{"formula": "non-crystalline Al-Ge-O (cation ratio Al:Ge = 50:50)", "xc": "r2SCAN+rVV10", "remark": "a learned potential made the glass", "vibrational specific heat (harmonic, T = 100 K) [J/g·K]": 0.215, "vibrational specific heat (harmonic, T = 150 K) [J/g·K]": 0.340, "vibrational specific heat (harmonic, T = 200 K) [J/g·K]": 0.444, "vibrational specific heat (harmonic, T = 250 K) [J/g·K]": 0.529, "vibrational specific heat (harmonic, T = 300 K) [J/g·K]": 0.595, "vibrational specific heat (harmonic, T = 400 K) [J/g·K]": 0.688}
{"formula": "non-crystalline Al-Si-O (cation ratio Al:Si = 64:36)", "xc": "r2SCAN+rVV10", "remark": "a learned potential made the glass; this method failed its lab check; its conductivities tend to be low", "harmonic (Allen-Feldman) thermal conductivity at 100 K [W/(m K)]": 0.483, "harmonic (Allen-Feldman) thermal conductivity at 150 K [W/(m K)]": 0.731, "harmonic (Allen-Feldman) thermal conductivity at 200 K [W/(m K)]": 0.916, "harmonic (Allen-Feldman) thermal conductivity at 250 K [W/(m K)]": 1.05, "harmonic (Allen-Feldman) thermal conductivity at 400 K [W/(m K)]": 1.28, "harmonic (Allen-Feldman) thermal conductivity at 500 K [W/(m K)]": 1.36}
{"formula": "non-crystalline (Hf0.55Ti0.45)O2", "xc": "r2SCAN+rVV10", "remark": "a learned potential made the glass", "vibrational specific heat (harmonic, T = 100 K) [J/g·K]": 0.144, "vibrational specific heat (harmonic, T = 150 K) [J/g·K]": 0.222, "vibrational specific heat (harmonic, T = 200 K) [J/g·K]": 0.284, "vibrational specific heat (harmonic, T = 250 K) [J/g·K]": 0.331, "vibrational specific heat (harmonic, T = 300 K) [J/g·K]": 0.366, "vibrational specific heat (harmonic, T = 400 K) [J/g·K]": 0.411}
{"formula": "non-crystalline antimony-tellurium-selenium (39 at.% Sb, 21 at.% Te and 40 at.% Se)", "xc": "r2SCAN+rVV10", "remark": "a learned potential made the glass", "vibrational specific heat (harmonic, T = 500 K) [J/g·K]": 0.233, "vibrational specific heat (harmonic, T = 600 K) [J/g·K]": 0.234}
{"formula": "non-crystalline Zr-Al-Si-O (cation ratio Zr:Al:Si = 68:16:16)", "xc": "r2SCAN with HSE06's shift", "remark": "a learned potential made the glass", "computed optical gap E_opt from Tauc extrapolation [eV]": 5.230, "refractive index (633 nm)": 2.046}
{"formula": "non-crystalline Ga-Zn-Mg-O (cation ratio Ga:Zn:Mg = 63:32:5)", "xc": "r2SCAN+rVV10", "remark": "a learned potential made the glass", "vibrational specific heat (harmonic, T = 100 K) [J/g·K]": 0.220, "vibrational specific heat (harmonic, T = 150 K) [J/g·K]": 0.321, "vibrational specific heat (harmonic, T = 200 K) [J/g·K]": 0.399, "vibrational specific heat (harmonic, T = 250 K) [J/g·K]": 0.458, "vibrational specific heat (harmonic, T = 300 K) [J/g·K]": 0.502, "vibrational specific heat (harmonic, T = 400 K) [J/g·K]": 0.559}
{"formula": "non-crystalline Hf-La-Sr-Al-O (cation ratio Hf:La:Sr:Al = 31:24:24:21)", "xc": "r2SCAN+rVV10", "remark": "a learned potential made the glass", "vibrational specific heat (harmonic, T = 500 K) [J/g·K]": 0.407, "vibrational specific heat (harmonic, T = 600 K) [J/g·K]": 0.420}
{"formula": "amorphous Zr43Ta37Hf13Si7 oxide", "xc": "r2SCAN+rVV10", "remark": "a learned potential made the glass", "Cahill–Pohl κ_min at room temperature [W/(m K)]": 0.91, "high-temperature minimum thermal conductivity (Cahill model) [W/(m K)]": 1.0, "longitudinal acoustic velocity [km s⁻¹]": 4.90, "shear wave velocity [km s⁻¹]": 2.61}